First-principles data

r2SCAN gives Pt2NiAl in Cmmm a platinum site moment of 0.11 μB and a nickel site moment of 0.72 μB.
r2SCAN gives La2Pd3CuGa4 in P-4m2 a C11 of 152 GPa, a C12 of 67.5 GPa, a C13 of 92.7 GPa, a C33 of 129 GPa, a C44 of 15.9 GPa and a C66 of 0.4 GPa.
r2SCAN gives ZrRhPtGa in I-4m2 a C11 of 231 GPa, a C12 of 197 GPa, a C13 of 153 GPa, a C33 of 307 GPa, a C44 of 60.3 GPa and a C66 of 148 GPa.
r2SCAN predicts that LaYGe2 in Pmc21 has a lanthanum 5d occupation number per atom of 2.3, a mean energy of the filled lanthanum 5d states measured from the Fermi level of -2.08 eV, a lanthanum 4f occupation number per atom of 0.1, a mean energy of the filled lanthanum 4f states measured from the Fermi level of -1.71 eV, an yttrium 4d occupation number per atom of 2.0 and a mean energy of the filled yttrium 4d states measured from the Fermi level of -1.87 eV.
r2SCAN predicts that TlEuMnS3 in P21/m has a thallium 6s occupation number per atom of 1.9, a mean energy of the filled thallium 6s states measured from the Fermi level of -5.10 eV, a thallium 6p occupation number per atom of 0.9, a europium 5d occupation number per atom of 1.6, a europium 4f occupation number per atom of 6.7 and a mean energy of the filled europium 4f states measured from the Fermi level of -0.54 eV.
r2SCAN gives AcCrOSe2 in C2/m a DOS(EF) of 0.081 per eV per atom.
r2SCAN+U gives Ra2MnGe2O7 in P-421m an oxygen 2p occupation number per atom of 5.2 and a centre of gravity of the occupied O 2p states with respect to the top of the valence band of -3.06 eV.
r2SCAN predicts that Pd5Au6Bi in Immm has a principal component of the electric field gradient at the bismuth site of 42.1 ×10²¹ V/m², an EFG asymmetry parameter η at the Bi site of 0.08, an absolute value of eQV_zz/h at the bismuth nucleus of 429 MHz and a highest nuclear quadrupole resonance frequency of bismuth of 71.5 MHz.
r2SCAN gives ZrSiAs in Pnma a principal component of the electric field gradient at the arsenic site of -9.62 ×10²¹ V/m², an EFG asymmetry parameter η at the As site of 0.82, an absolute value of eQV_zz/h at the arsenic nucleus of 72.4 MHz and a highest nuclear quadrupole resonance frequency of arsenic of 40.0 MHz.
r2SCAN predicts that Ti4TaPt5 in P4/mmm has a magnitude of the Ti spin magnetic moment with spin-orbit coupling of 0.59 μB.
r2SCAN+rVV10 predicts that Ba8Se3S4 in C2/m has a Js of 0.020 T and a DOS spin polarization at EF of -24 %.
r2SCAN+rVV10 gives C21H14F2OS in P21 an absolute value of eQV_zz/h at the sulfur nucleus of 44.8 MHz and a highest nuclear quadrupole resonance frequency of sulfur of 24.0 MHz.